DFT results

Calculations on cubic Tl7Sb2 in Im-3m with r2SCAN+rVV10 yield a ΔH_f of 0.0 eV atom⁻¹.